Relaxed structures from a DFT study of V on Al's site at the threading screw (c-type) dislocation in AlN (P63mc)

They can include metastable forms and reference structures, such as a clean host or a free molecule. Learned potentials proposed many of the starting structures, and made any amorphous part.

The defect in the dipole's cell (Al335N336V, net moment 2 μB), relaxed in r2SCAN:
672
Lattice="17.0646 -18.8737 2.4891 20.2065 18.8737 -2.4891 0 0 9.9566" pbc="T T T"
N 26.643 11.683 -1.417
N 17.379 11.67 -1.331
N 15.845 14.322 -1.319
N 20.459 11.691 -1.206
N 23.552 11.694 -1.235
N 18.91 14.404 -1.103
N 22.006 14.403 -1.051
Al 14.232 9.886 -1.022
Al 26.67 9.881 -0.872
Al 15.803 7.221 -0.823
Al 17.353 9.881 -0.765
Al 15.798 12.535 -0.825
N 20.449 17.108 -0.799
Al 25.117 7.19 -0.744
Al 20.454 9.887 -0.653
Al 23.561 9.888 -0.69
Al 25.118 12.579 -0.675
Al 17.35 4.504 -0.555
Al 18.902 7.189 -0.646
Al 22.01 7.19 -0.619
Al 18.899 12.583 -0.625
Al 22.007 12.584 -0.574
Al 20.457 4.497 -0.463
Al 23.574 4.493 -0.517
Al 17.338 15.27 -0.519
Al 20.451 15.276 -0.392
Al 18.907 1.81 -0.228
Al 22.021 1.807 -0.218
N 4.914 4.502 -0.109
N 31.183 1.858 -0.01
Al 23.53 -0.881 0.119
Al 1.797 0.883 0.087
Al 4.896 0.882 0.089
Al 35.952 0.88 0.132
N 7.98 4.614 0.096
Al 14.12 -0.919 0.2
Al 7.94 0.926 0.249
N 9.334 2.074 0.173
N 32.829 4.517 0.211
Al 26.572 -0.926 0.305
Al 32.756 0.921 0.257
N 9.599 7.206 0.402
Al 15.769 -3.574 0.495
Al 25.082 -3.594 0.532
Al 6.455 3.593 0.48
N 11.158 9.892 0.544
N 11.067 -4.499 0.601
N 11.159 4.503 0.588
N 29.789 -4.503 0.672
Al 29.694 -1.5 0.738
Al 11.064 1.5 0.673
N 29.709 4.503 0.684
Al 12.667 -3.525 0.825
Al 7.98 6.348 0.807
N 12.711 7.204 0.76
Al 26.602 -6.345 0.896
Al 31.309 3.527 0.899
Al 9.448 3.771 0.882
N 28.187 7.193 0.882
N 14.26 9.899 0.879
Al 28.075 -3.77 0.954
N 12.874 1.962 1.039
N 26.632 9.878 1.027
N 7.977 -4.485 1.056
N 31.505 -1.96 1.103
N 26.621 4.487 1.127
N 14.283 4.554 1.097
N 15.818 7.21 1.077
N 17.363 9.9 1.134
N 15.806 12.601 1.07
Al 11.131 -6.282 1.179
N 9.561 -1.737 1.222
Al 11.119 6.303 1.167
N 25.083 7.188 1.152
N 20.451 9.895 1.247
N 23.541 9.896 1.21
N 25.09 12.596 1.227
Al 9.572 -8.988 1.32
Al 29.742 -6.299 1.271
N 4.9 -4.476 1.346
N 28.198 1.737 1.288
N 17.348 4.474 1.345
Al 29.779 6.282 1.283
N 18.903 7.183 1.254
N 21.996 7.184 1.282
Al 12.674 8.997 1.318
N 18.905 12.607 1.274
N 21.997 12.602 1.325
N 20.445 4.474 1.438
N 23.544 4.477 1.386
N 17.348 15.312 1.372
Al 9.564 -3.618 1.511
N 6.428 -1.775 1.527
Al 28.221 8.982 1.468
Al 14.222 11.689 1.474
N 20.447 15.303 1.506
Al 8.016 -6.299 1.552
Al 31.332 -3.678 1.632
N 34.402 -1.746 1.629
N 15.771 1.75 1.581
N 25.068 1.776 1.574
Al 28.208 3.618 1.584
Al 12.705 3.682 1.559
Al 14.238 6.344 1.576
Al 26.662 6.298 1.64
Al 15.788 9.006 1.621
N 3.348 -1.77 1.667
N 18.883 1.77 1.672
N 21.988 1.771 1.683
Al 25.105 8.984 1.719
Al 17.339 11.689 1.747
Al 26.651 11.652 1.666
Al 15.763 14.389 1.734
Al 17.336 6.297 1.814
Al 18.894 8.989 1.8
Al 22.001 8.989 1.835
Al 23.553 11.684 1.842
Al 6.467 -3.61 1.915
Al 15.774 3.608 1.916
Al 20.446 6.292 1.914
Al 23.554 6.294 1.864
Al 20.445 11.687 1.87
N 17.305 -0.927 1.993
N 20.429 -0.921 1.986
N 23.534 -0.927 2.024
N 1.793 0.923 1.987
N 4.899 0.928 1.994
N 35.941 0.931 2.027
Al 25.109 3.61 1.968
Al 18.881 14.384 1.973
Al 21.998 14.379 2.026
Al 3.356 -3.601 2.074
N 14.095 -0.972 2.12
N 7.946 0.939 2.114
Al 18.886 3.602 2.077
Al 21.997 3.602 2.093
Al 7.881 -0.888 2.223
N 26.577 -0.937 2.17
Al 32.769 -0.946 2.246
Al 10.669 -0.717 2.203
Al 14.137 0.949 2.188
N 32.733 0.975 2.177
N 18.865 -14.38 2.331
N 18.874 -3.606 2.263
N 21.992 -3.606 2.282
Al 4.891 -0.912 2.335
Al 29.309 0.718 2.268
Al 17.319 0.913 2.338
Al 26.522 0.89 2.277
Al 20.434 17.069 2.272
N 15.74 -14.378 2.421
N 20.44 -6.285 2.435
N 15.751 -3.611 2.39
N 25.102 -3.619 2.437
Al 1.796 -0.91 2.374
Al 35.952 -0.909 2.372
Al 20.433 0.913 2.372
Al 23.529 0.913 2.365
N 10.975 0.999 2.434
N 6.476 3.615 2.386
N 17.312 -11.697 2.509
N 20.427 -11.689 2.48
N 21.991 -8.973 2.548
N 17.311 -6.288 2.486
N 23.549 -6.299 2.541
N 29.605 -1 2.499
N 23.523 -11.647 2.606
N 15.758 -8.994 2.627
N 18.874 -8.987 2.554
N 14.199 -11.672 2.693
N 25.104 -8.995 2.735
N 14.207 -6.335 2.693
N 12.637 -3.678 2.73
Al 15.742 -1.762 2.729
Al 18.872 -1.776 2.668
Al 21.982 -1.777 2.688
Al 3.349 1.778 2.673
N 9.555 3.696 2.741
N 8.029 6.324 2.707
N 26.649 -6.324 2.795
N 28.179 -3.696 2.813
Al 25.065 -1.783 2.819
Al 6.435 1.781 2.774
Al 34.38 1.764 2.778
N 31.28 3.681 2.804
Al 17.313 -15.298 2.873
Al 20.419 -15.298 2.854
N 12.638 -8.988 2.885
Al 20.435 -4.469 2.916
Al 14.204 -15.297 3.039
Al 18.874 -12.601 3.032
N 11.074 -11.675 2.995
Al 17.326 -4.469 2.968
Al 23.534 -4.48 3.006
Al 9.493 1.851 3.046
Al 4.91 4.474 2.968
Al 15.768 -12.601 3.134
Al 21.972 -12.593 3.08
Al 17.314 -9.91 3.132
Al 20.446 -9.898 3.094
Al 18.883 -7.156 3.055
Al 21.979 -7.174 3.1
N 11.082 -6.299 3.08
Al 28.123 -1.85 3.109
N 11.162 6.279 3.068
Al 23.52 -9.87 3.225
N 9.531 -8.987 3.218
Al 15.79 -7.201 3.194
N 29.78 -6.278 3.171
Al 14.242 -4.534 3.177
Al 7.978 4.521 3.227
Al 32.886 4.534 3.25
N 29.733 6.302 3.184
N 12.714 8.974 3.219
Al 14.225 -9.887 3.326
Al 25.072 -7.198 3.283
Al 26.603 -4.519 3.297
Al 12.726 -1.955 3.317
Al 12.668 -12.582 3.378
N 9.422 -3.723 3.381
Al 31.366 1.957 3.384
N 28.189 8.992 3.368
N 14.265 11.677 3.372
Al 26.636 -9.877 3.475
Al 12.677 -7.199 3.477
N 7.955 -6.328 3.452
N 31.297 -3.523 3.53
N 12.673 3.526 3.456
N 28.069 3.725 3.454
N 14.252 6.274 3.47
N 26.607 6.333 3.542
Al 9.569 7.193 3.473
N 15.811 8.978 3.519
Al 11.119 -9.894 3.623
Al 28.187 -7.187 3.586
N 25.08 8.997 3.619
Al 11.129 9.891 3.625
N 17.368 11.682 3.642
N 26.634 11.672 3.567
N 15.833 14.387 3.617
Al 11.1 -4.51 3.666
Al 11.076 4.498 3.686
N 17.351 6.27 3.713
N 18.907 8.977 3.699
N 21.997 8.985 3.736
N 23.548 11.7 3.743
Al 9.566 -7.206 3.837
Al 29.701 -4.493 3.768
N 6.426 -3.576 3.825
N 10.961 -1.373 3.799
N 15.789 3.565 3.807
Al 29.744 4.511 3.75
N 20.446 6.274 3.814
N 23.535 6.279 3.766
Al 12.665 7.192 3.85
N 20.456 11.692 3.771
N 29.604 1.371 3.865
N 25.073 3.579 3.878
N 18.909 14.398 3.876
N 22.008 14.404 3.927
N 3.336 -3.572 3.974
N 18.889 3.575 3.975
N 21.985 3.574 3.993
Al 28.215 7.205 3.952
Al 14.229 9.886 3.958
N 7.901 -0.869 4.07
N 14.129 0.87 4.103
N 26.545 0.87 4.125
Al 26.66 9.878 4.11
Al 15.791 12.575 4.13
Al 7.965 -4.593 4.172
Al 9.285 -2.055 4.206
N 4.877 -0.878 4.234
N 32.757 -0.865 4.161
N 17.313 0.881 4.231
Al 14.201 4.489 4.151
Al 26.61 4.593 4.244
Al 15.779 7.192 4.154
Al 25.09 7.219 4.237
Al 17.341 9.883 4.208
N 20.466 17.105 4.174
Al 31.093 -1.764 4.327
N 1.787 -0.88 4.273
N 35.941 -0.875 4.265
N 20.43 0.884 4.271
N 23.521 0.88 4.265
Al 12.465 1.769 4.261
Al 27.927 2.054 4.27
Al 18.887 7.188 4.33
Al 20.447 9.887 4.324
Al 23.551 9.898 4.289
Al 25.116 12.583 4.303
Al 4.898 -4.503 4.424
Al 17.317 4.495 4.42
Al 21.995 7.194 4.36
Al 18.897 12.58 4.353
Al 22.005 12.586 4.404
Al 20.436 4.498 4.514
Al 23.541 4.503 4.465
Al 17.345 15.265 4.457
N 15.806 -1.814 4.625
N 18.899 -1.802 4.567
N 22.018 -1.801 4.589
Al 34.343 -1.8 4.649
N 3.376 1.807 4.574
Al 15.712 1.805 4.601
Al 20.456 15.275 4.583
Al 6.428 -1.809 4.664
N 25.154 -1.808 4.721
N 6.516 1.806 4.676
Al 18.867 1.809 4.742
Al 25.069 1.81 4.71
N 34.442 1.824 4.674
N 17.308 -15.264 4.773
N 20.425 -15.266 4.755
N 20.457 -4.475 4.816
Al 3.341 -1.808 4.751
Al 21.981 1.81 4.767
N 14.185 -15.261 4.934
N 18.876 -12.582 4.935
N 18.888 -7.091 4.942
N 17.327 -4.483 4.867
N 23.574 -4.496 4.909
N 9.699 1.854 4.903
N 4.939 4.493 4.87
N 15.748 -12.591 5.034
N 21.997 -12.587 4.981
N 17.251 -9.941 5.024
N 20.516 -9.927 4.986
N 22.001 -7.183 5.004
N 28.336 -1.857 4.967
N 23.564 -9.876 5.124
N 15.79 -7.224 5.096
N 14.267 -4.609 5.073
N 12.914 -2.069 5.15
Al 17.352 -0.877 5.065
Al 20.452 -0.879 5.063
Al 23.569 -0.876 5.109
Al 1.816 0.883 5.065
Al 4.932 0.879 5.078
Al 35.989 0.884 5.099
N 8.058 4.513 5.118
N 32.907 4.618 5.146
Al 17.305 -17.094 5.176
N 14.191 -9.877 5.225
N 25.116 -7.201 5.18
N 26.691 -4.516 5.189
Al 14.306 -0.919 5.226
Al 26.763 -0.921 5.235
Al 8.128 0.921 5.179
N 31.552 2.078 5.217
N 12.645 -12.538 5.269
Al 18.894 -3.569 5.339
Al 32.946 0.928 5.286
Al 18.871 -14.401 5.408
N 26.677 -9.888 5.374
N 12.647 -7.202 5.38
Al 22.006 -3.566 5.361
N 9.613 7.193 5.371
Al 15.762 -14.407 5.501
N 11.084 -9.886 5.524
V 18.884 -8.974 5.532
N 28.24 -7.201 5.484
Al 20.452 -6.246 5.523
Al 15.789 -3.582 5.457
Al 25.109 -3.577 5.528
Al 6.479 3.576 5.475
N 11.161 9.882 5.524
Al 17.317 -11.721 5.597
Al 20.44 -11.711 5.567
Al 22.005 -8.976 5.641
Al 17.332 -6.256 5.57
Al 23.546 -6.275 5.622
N 11.088 -4.499 5.566
N 11.18 4.499 5.579
Al 23.519 -11.673 5.692
Al 15.771 -9.003 5.719
N 9.536 -7.197 5.738
N 29.81 -4.502 5.662
Al 11.183 -1.496 5.65
Al 29.824 1.501 5.717
N 29.73 4.507 5.651
N 12.708 7.189 5.746
Al 14.229 -11.676 5.763
Al 25.094 -8.986 5.817
Al 14.266 -6.344 5.784
Al 9.581 3.526 5.803
Al 8.021 6.292 5.778
Al 26.645 -6.292 5.867
Al 12.799 -3.767 5.859
Al 28.21 -3.526 5.877
Al 31.443 3.772 5.934
N 28.186 7.21 5.853
N 14.263 9.88 5.856
Al 12.668 -8.992 5.965
N 9.373 -1.958 6.018
N 14.271 4.485 6.034
N 15.813 7.187 6.05
N 26.642 9.902 6.009
N 15.846 12.541 6.03
Al 11.121 -11.679 6.081
Al 11.128 -6.298 6.145
N 7.965 -4.549 6.076
N 28.014 1.962 6.082
N 26.61 4.556 6.148
N 25.079 7.212 6.137
N 17.371 9.874 6.107
N 12.687 1.738 6.2
Al 11.117 6.283 6.157
N 18.906 7.176 6.231
N 20.456 9.891 6.226
N 23.544 9.905 6.19
N 25.103 12.608 6.203
Al 9.57 -8.99 6.296
Al 29.74 -6.282 6.261
N 4.899 -4.469 6.324
N 31.321 -1.736 6.267
N 17.348 4.476 6.323
Al 29.777 6.303 6.25
N 21.997 7.184 6.261
Al 12.677 8.985 6.297
N 18.917 12.595 6.255
N 22.006 12.604 6.304
N 20.45 4.472 6.416
N 23.546 4.474 6.365
Al 28.227 8.998 6.447
Al 14.239 11.668 6.441
N 17.381 15.297 6.367
Al 9.543 -3.677 6.538
N 15.82 1.776 6.505
Al 12.683 3.619 6.489
Al 14.232 6.299 6.529
N 20.469 15.303 6.482
Al 8.009 -6.339 6.554
Al 31.311 -3.617 6.563
N 34.451 -1.774 6.553
N 6.476 -1.746 6.56
N 25.117 1.749 6.606
N 18.901 1.771 6.644
Al 28.186 3.68 6.611
Al 26.658 6.343 6.643
Al 15.789 8.986 6.594
Al 26.676 11.687 6.644
N 3.365 -1.766 6.652
N 22.007 1.768 6.668
Al 25.109 9.005 6.702
Al 17.362 11.653 6.724
Al 15.845 14.281 6.733
Al 17.339 6.294 6.792
Al 23.558 6.295 6.842
Al 18.902 8.978 6.778
Al 22.007 8.989 6.814
Al 20.458 11.682 6.85
Al 23.565 11.692 6.82
Al 6.473 -3.604 6.895
Al 15.781 3.611 6.893
Al 25.117 3.606 6.948
Al 20.45 6.29 6.893
N 17.35 -0.927 6.971
N 20.457 -0.922 6.964
N 23.579 -0.93 7.005
N 1.819 0.925 6.966
N 4.942 0.931 6.973
N 35.986 0.931 7.004
Al 18.913 14.372 6.954
Al 22.018 14.379 7.004
N 17.326 -17.063 7.075
Al 3.361 -3.598 7.056
N 14.303 -0.937 7.092
N 32.942 0.939 7.15
N 8.151 0.977 7.099
Al 18.893 3.602 7.052
Al 22.005 3.599 7.075
N 18.891 -3.608 7.241
N 26.785 -0.976 7.154
Al 8.109 -0.945 7.168
Al 30.211 -0.715 7.247
Al 11.577 0.72 7.181
Al 14.367 0.889 7.202
Al 26.749 0.946 7.223
N 18.88 -14.379 7.308
N 22.007 -3.609 7.261
Al 4.929 -0.909 7.317
Al 32.998 -0.888 7.257
Al 35.99 -0.91 7.345
Al 17.358 0.914 7.313
Al 23.568 0.91 7.349
Al 20.474 17.067 7.257
N 15.765 -14.369 7.401
N 20.441 -6.293 7.423
N 15.775 -3.615 7.364
N 25.125 -3.617 7.423
N 11.274 -0.997 7.412
Al 1.814 -0.909 7.352
Al 20.453 0.912 7.351
N 6.494 3.616 7.37
N 17.322 -11.689 7.496
N 20.44 -11.689 7.467
N 18.879 -8.994 7.547
N 21.996 -8.988 7.538
N 17.329 -6.295 7.471
N 23.557 -6.299 7.521
N 29.913 1.002 7.478
N 23.549 -11.68 7.588
N 15.771 -8.99 7.617
Al 18.9 -1.778 7.649
Al 3.375 1.78 7.648
N 14.222 -11.642 7.664
N 25.11 -9.003 7.713
N 14.224 -6.322 7.684
N 12.695 -3.693 7.719
Al 22.009 -1.779 7.664
Al 6.504 1.766 7.709
N 9.61 3.68 7.709
N 8.039 6.335 7.67
Al 20.435 -15.299 7.832
N 26.664 -6.338 7.758
N 28.238 -3.682 7.782
Al 15.815 -1.78 7.752
Al 25.138 -1.767 7.756
Al 34.454 1.785 7.799
N 31.339 3.699 7.792
Al 17.329 -15.296 7.852
N 12.643 -8.978 7.865
Al 17.343 -4.477 7.945
Al 20.444 -4.473 7.896
Al 4.918 4.475 7.948
Al 14.229 -15.279 8.002
Al 18.883 -12.6 8.012
N 11.087 -11.661 7.984
N 11.088 -6.274 8.046
Al 23.547 -4.477 7.988
Al 12.756 -1.848 8.023
Al 15.779 -12.59 8.109
Al 21.985 -12.601 8.062
Al 17.334 -9.898 8.132
Al 20.435 -9.893 8.093
Al 18.889 -7.183 8.055
Al 21.986 -7.18 8.078
Al 31.396 1.853 8.088
N 11.164 6.299 8.059
Al 23.532 -9.891 8.201
N 9.536 -8.967 8.197
Al 15.801 -7.196 8.18
N 29.785 -6.303 8.162
Al 14.272 -4.519 8.204
Al 26.632 -4.536 8.227
Al 8.005 4.535 8.156
N 29.738 6.282 8.15
N 12.714 8.984 8.196
Al 14.235 -9.87 8.306
Al 25.081 -7.203 8.252
Al 9.521 1.957 8.296
Al 32.916 4.523 8.277
N 28.195 8.981 8.346
N 14.269 11.672 8.342
Al 12.708 -12.526 8.365
N 7.996 -6.269 8.449
N 31.45 -3.725 8.432
N 9.575 -3.522 8.435
Al 28.153 -1.957 8.361
N 12.825 3.725 8.359
N 14.293 6.329 8.43
Al 26.639 -9.891 8.452
Al 12.682 -7.187 8.451
N 28.222 3.526 8.508
N 26.649 6.277 8.537
Al 9.568 7.196 8.456
N 15.823 8.994 8.495
Al 11.122 -9.877 8.605
Al 28.19 -7.197 8.569
Al 11.147 4.511 8.645
N 25.095 8.982 8.6
Al 11.124 9.884 8.602
Al 11.173 -4.494 8.664
Al 29.774 -4.511 8.728
Al 29.817 4.497 8.747
N 17.365 6.278 8.694
N 23.551 6.271 8.741
N 18.916 8.974 8.679
N 22.004 8.981 8.714
Al 9.583 -7.186 8.829
N 6.458 -3.561 8.786
N 29.915 -1.371 8.843
N 11.285 1.375 8.778
N 15.822 3.578 8.803
N 25.107 3.564 8.839
N 20.459 6.272 8.793
Al 12.681 7.205 8.816
Al 28.232 7.19 8.942
N 3.359 -3.571 8.954
N 14.347 0.871 9.049
N 18.912 3.574 8.952
N 22.008 3.573 8.973
Al 8.047 -4.485 9.13
N 8.118 -0.865 9.083
N 32.974 -0.869 9.104
N 26.762 0.866 9.138
Al 14.282 4.595 9.15
Al 31.592 -2.054 9.248
Al 9.782 -1.765 9.24
N 4.935 -0.876 9.21
N 35.999 -0.876 9.244
N 17.371 0.88 9.212
N 20.462 0.882 9.25
N 23.579 0.877 9.242
Al 12.962 2.056 9.184
Al 26.692 4.488 9.201
N 1.818 -0.88 9.251
Al 28.426 1.766 9.304
Al 4.93 -4.491 9.399
N 3.349 1.808 9.547
Al 6.536 -1.802 9.58
N 18.872 -1.804 9.55
N 21.987 -1.808 9.563
N 6.439 1.822 9.605
Al 15.819 1.811 9.642
Al 25.177 1.802 9.627
N 20.437 -15.264 9.732
Al 3.381 -1.806 9.722
N 15.732 -1.804 9.653
N 25.076 -1.824 9.651
Al 34.45 -1.808 9.689
N 34.365 1.808 9.701
N 17.322 -15.261 9.753
N 17.31 -4.491 9.846
N 20.433 -4.491 9.795
N 14.21 -15.253 9.907
N 18.878 -12.579 9.911
N 23.546 -4.506 9.887
N 12.55 -1.854 9.88
N 15.761 -12.571 10.009
N 21.992 -12.58 9.961
N 17.319 -9.887 10.037
N 20.435 -9.885 10
N 18.875 -7.185 9.963
N 21.989 -7.188 9.976
Al 20.432 -0.881 10.042
N 23.541 -9.884 10.097
N 15.763 -7.193 10.076
N 26.611 -4.616 10.123
N 14.189 -4.512 10.095
Al 17.316 -0.877 10.055
Al 17.331 -17.092 10.158
N 14.204 -9.872 10.204
N 25.089 -7.23 10.152
N 27.966 -2.076 10.194
N 12.663 -12.546 10.264
N 12.635 -7.193 10.349
Al 18.878 -3.573 10.32
Al 21.984 -3.575 10.338
Al 18.88 -14.397 10.387
N 26.668 -9.89 10.353
Al 15.778 -14.39 10.475
Al 20.429 -11.695 10.539
N 11.088 -9.885 10.502
N 28.224 -7.208 10.472
Al 17.326 -6.271 10.547
Al 20.434 -6.27 10.495
Al 17.33 -11.696 10.569
Al 18.88 -8.982 10.583
Al 21.98 -8.975 10.608
Al 23.53 -6.284 10.595
Al 23.519 -11.676 10.662
Al 15.781 -8.981 10.69
N 9.54 -7.191 10.725
Al 14.239 -11.67 10.752
Al 25.074 -9.002 10.792
Al 14.227 -6.291 10.757
Al 12.673 -8.983 10.942
Al 11.124 -11.681 11.054
N 17.298 -17.066 12.058
